DFT results

NbRhAu(110) slab (I4mm, no. 107), d$_{slab}$ = 9.5 Å by HISS => theoretical band-gap energy 0.00 eV
chalcopyrite cadmium silicon arsenide, substitutional tellurium on the cadmium site (TeCd), substitution level 1/8 by GGA-PBEsol => substitution energy 1.84 eV
Zn$_{5}$CdS$_{5}$Se (P2, no. 3) by r2SCAN+D3(BJ)-ATM => conduction-band effective mass 0.18 m₀
SnHg$_{3}$Se$_{4}$ (I$\bar{4}$2m, no. 121) by WC => min. optical phonon freq. at Γ (imag. as negative) 13.93 cm^-1
SnGe$_{2}$Si$_{3}$N$_{8}$ (R$\bar{3}$m, no. 166), substitutional phosphorus on the nitrogen site (PN) (next to 1 Ge and 3 Si), substitution level 1/16 by HSE => substitution energy 3.07 eV
Zr$_{2}$Ti$_{3}$N$_{5}$ (Immm, no. 71), neutral titanium vacancy (VTi) (site 1 of 2), 50-atom cell, chemical potentials of the pure elements by HSE (remark: doubtful: it includes the strain energy of another functional's geometry) => ΔE$_{f}$ 2.23 eV
Pt$_{2}$Si$_{3}$ (P6$_{3}$/mmc, no. 194), substitutional nickel on the platinum site (NiPt), substitution level 1/16 by MACE-MPA-0 (machine-learned potential) => substitution energy 0.39 eV
Te2As2S (R-3m), sheet, 2 layers by HSE06+D3 => electron affinity 3.86 eV
RuAl$_{2}$ (I4/mmm, no. 139), substitutional silicon on the ruthenium site (SiRu), substitution level 1/9 by SOGGA => substitution energy 3.16 eV
Np$_{3}$Se$_{4}$ (I$\bar{4}$3d, no. 220), neutral neptunium vacancy (VNp), 28-atom supercell by GGA-PBEsol => density of electronic states g(E) within roughly 0.4 eV on either side of the Fermi level 2.425 states/eV per atom, spin polarization near E$_{F}$ 98.62 %, total spin moment per cell 45 μ_B, maximum local spin moment 3.684 μ_B
SrAgO$_{2}$ (C2/m, no. 12) by r2SCAN+rVV10 => cell volume per atom 15.2 Å3/atom
iridium, (0001) slab, thickness: approx. 13 Å by TASK => work function 5.19 eV